{"formula": "Ag₂AlGaO₄", "sg": "#10", "xc": "SevenNet-l3i5 (machine-learned potential)", "alloy formation enthalpy from the R-3m parent compounds AgGaO₂ and AgAlO₂ [meV atom⁻¹]": 4.908}